compound; symmetry; theory; remark; result
hexagonal CaYPd₄Ga₂; P-6m2, hexagonal; DFT (LDA); doubtful: it includes the strain energy of another functional's geometry; formation energy -0.82 eV/atom
Au2CdSiTe4; I-42m; PET-OMAD-S (machine-learned potential); -; "shear modulus (Hill average) 15.95 GPa; Young's modulus (Hill average) 43.60 GPa; elastic constant C11 68.63 GPa; elastic constant C12 49.38 GPa; elastic constant C13 47.70 GPa; elastic constant C33 65.28 GPa"
tetragonal AgAuIn₂S₄; I-4, tetragonal; DFT (LDA); without LO-TO splitting; highest zone-center phonon 320 cm-1
orthorhombic TlInZnSiTe₄; I222, orthorhombic; BEEF-vdW; -; theoretical smallest direct gap 0.437 eV
rhombohedral AlRhF₆; R-3, rhombohedral; DFT-PBEsol; -; "transverse speed of sound in a polycrystal 3.236 km/s; elastic Debye temperature 472.9 K"
trigonal ZrHfMo; P3m1, trigonal; PET-OMAD-S (machine-learned potential); -; "shear modulus (Hill average) 32.81 GPa; Young's modulus (Hill average) 90.38 GPa; elastic constant C11 170.8 GPa; elastic constant C12 132.1 GPa; elastic constant C13 90.72 GPa; elastic constant C33 152.5 GPa"
V6RhSi; Pm-3; DFT-PBEsol; without LO-TO splitting; highest zone-center phonon 339 cm-1
ZrPd2Au; I4/mmm; DFT-r2SCAN; -; "lattice constant a 4.062 Å; lattice constant c 8.102 Å; density 12.45 g/cm³; mean distance to the nearest neighbour 2.868 Å; shortest distance from Pd to its first shell of neighbours 2.868 Å; longest distance from Pd to its first shell of neighbours 2.872 Å"
tetragonal CaRhSn; P4/nmm, tetragonal; DFT-r2SCAN; -; formation energy -0.73 eV/atom
trigonal SnPb₅Te₆; P-31m, trigonal; DFT-PBEsol; -; "shear modulus (Hill average) 20.29 GPa; Young's modulus (Hill average) 52.55 GPa; highest zone-centre vibration of the computed cell 108.3 cm⁻¹; energy of mixing from PbTe and SnTe in the P63/mmc structure 2.182 meV/atom; Poisson's ratio (Hill average) 0.295; longitudinal speed of sound in a polycrystal 2.967 km/s"
tetragonal AgHg₂GaTe₄; I-42m, tetragonal; BEEF-vdW; -; "shear modulus (Hill average) 12.28 GPa; Young's modulus (Hill average) 32.68 GPa; elastic constant C11 42.52 GPa; elastic constant C12 26.99 GPa; elastic constant C13 27.46 GPa; elastic constant C33 40.89 GPa"
cubic WV; Pm-3m, cubic; DFT-HSE06; -; "density of states within about 0.2 eV of the Fermi level 0.707 states/eV per atom; mean Fermi velocity 6.595 10⁵ m/s"